Formula	Case	Method	Remark	Result
O interstitial in amorphous In-Ga-O (In:Ga = 1:5)	at a site where it rests at charge 0 as a peroxide ion, with O bonded to Ga at 1.89 Å, In at 2.19 Å, and O bonded to Ga at 1.92 Å, Ga at 1.99 Å, Fermi level at the conduction band minimum, against ½O2	HISS	a learned potential made the glass; not checked against measurements, and a related check on crystals missed; one site in one model	defect formation energy, q = 0 1.02 eV; defect formation energy, q = -2 -2.48 eV
CHCHCCHCHCHC* on Rh(111)	-	RPBE//rev-vdW-DF2	the same calculation in rev-vdW-DF2 missed its lab check	ΔEf [CH4(g)/H2(g) reference] 8.87 eV